Simulation summary

* MnCo₃Li₃O₈ (space group C2/m, monoclinic): r2SCAN+U nearest neighbours (Co–O) 1.89 Å, nearest neighbours (Mn–O) 1.90 Å, nearest neighbours (Li–O) 2.08 Å
* InBa₄Sb₄ (space group P4₂/nmc, tetragonal): r2SCAN+rVV10 nearest neighbours (In–Sb) 2.85 Å, nearest neighbours (Ba–In) 3.45 Å
* Ca12MgAg6 (space group Im-3): r2SCAN nearest neighbours (Ag–Ag) 2.73 Å, nearest neighbours (Ca–Ag) 2.96 Å, nearest neighbours (Ca–Mg) 3.71 Å
* Al₃Cu₂IrZr₃ (space group P6̄2m, hexagonal): r2SCAN nearest neighbours (Cu–Al) 2.52 Å, nearest neighbours (Ir–Al) 2.60 Å, nearest neighbours (Zr–Ir) 2.74 Å
* ThHBr₂ (space group R3m, rhombohedral): r2SCAN+rVV10 nearest neighbours (Th–H) 2.25 Å, nearest neighbours (Th–Br) 3.10 Å
* C₄H₁₂Br₄PtS₂ (space group P2₁/c, monoclinic): r2SCAN+rVV10 nearest neighbours (C–H) 1.09 Å, nearest neighbours (C–S) 1.79 Å, nearest neighbours (Pt–S) 2.37 Å, nearest neighbours (Pt–Br) 2.49 Å
* C₂₀H₄₄Li₂N₄ (space group P1̄, triclinic): r2SCAN+rVV10 nearest neighbours (C–H) 1.09 Å, nearest neighbours (C–N) 1.45 Å, nearest neighbours (Li–N) 2.03 Å
* YGe₂ (space group Cmmm, orthorhombic): r2SCAN nearest neighbours (Ge–Ge) 2.50 Å, nearest neighbours (Y–Ge) 2.99 Å
* CuY₂Se (space group Cmcm, orthorhombic): r2SCAN nearest neighbours (Cu–Cu) 2.65 Å, nearest neighbours (Y–Se) 2.86 Å
* Ba2MnUTe6 (space group I4/m): r2SCAN+rVV10 nearest neighbours (Mn–Te) 2.69 Å, nearest neighbours (U–Te) 2.94 Å, nearest neighbours (Ba–Te) 3.53 Å
* AuV₆As (space group Pm3̄, cubic): r2SCAN nearest neighbours (V–V) 2.37 Å, nearest neighbours (V–As) 2.69 Å, nearest neighbours (V–Au) 2.71 Å
* Sc3Zn4Al2 (space group C2/m): r2SCAN nearest neighbours (Zn–Zn) 2.50 Å, nearest neighbours (Zn–Al) 2.53 Å, nearest neighbours (Sc–Zn) 2.85 Å
* AuPdRhLa₂ (space group P2₁/m, monoclinic): r2SCAN nearest neighbours (Rh–Pd) 2.60 Å, nearest neighbours (Pd–Au) 2.75 Å, nearest neighbours (La–Rh) 2.77 Å
* IrRhSr₂ (space group Cm, monoclinic): r2SCAN+rVV10 nearest neighbours (Rh–Ir) 2.45 Å, nearest neighbours (Sr–Ir) 3.18 Å, nearest neighbours (Sr–Rh) 3.18 Å
* AlCaNaSi₂O₇ (space group Cmm2, orthorhombic): r2SCAN nearest neighbours (Si–O) 1.58 Å, nearest neighbours (Al–O) 1.75 Å, nearest neighbours (Ca–O) 2.34 Å, nearest neighbours (Na–O) 2.48 Å
* Fe6GaAl5 (space group Cmmm): r2SCAN nearest neighbours (Fe–Fe) 2.61 Å, nearest neighbours (Ga–Al) 2.61 Å, nearest neighbours (Al–Al) 2.62 Å
* Pt₂V₅Ti (space group P4̄m2, tetragonal): r2SCAN nearest neighbours (V–V) 2.40 Å, nearest neighbours (Ti–V) 2.42 Å, nearest neighbours (Ti–Pt) 2.69 Å
* HfZrC (space group C2/m): r2SCAN nearest neighbours (Hf–C) 2.26 Å, nearest neighbours (Zr–C) 2.31 Å
* ZnPt₂Rh₂ (space group C2/m, monoclinic): r2SCAN nearest neighbours (Rh–Zn) 2.67 Å, nearest neighbours (Rh–Pt) 2.70 Å
* NaKRbBP₂ (space group C2/m, monoclinic): r2SCAN+rVV10 nearest neighbours (B–P) 1.77 Å, nearest neighbours (Na–P) 2.88 Å, nearest neighbours (K–B) 3.15 Å, nearest neighbours (Rb–B) 3.32 Å
* Mg2Ag6Zn (space group P42/mnm): r2SCAN nearest neighbours (Ag–Zn) 2.73 Å, nearest neighbours (Mg–Ag) 2.84 Å
* MoYGe₃ (space group P6₃/mmc, hexagonal): r2SCAN nearest neighbours (Ge–Ge) 2.49 Å, nearest neighbours (Mo–Ge) 2.57 Å, nearest neighbours (Y–Ge) 3.12 Å
* KNaB2Cl8 (space group R-3): r2SCAN+rVV10 nearest neighbours (B–Cl) 1.85 Å, nearest neighbours (Na–Cl) 2.82 Å, nearest neighbours (K–Cl) 3.36 Å
* BiCaF₅ (space group C2/c, monoclinic): r2SCAN nearest neighbours (Ca–F) 2.20 Å, nearest neighbours (Bi–F) 2.22 Å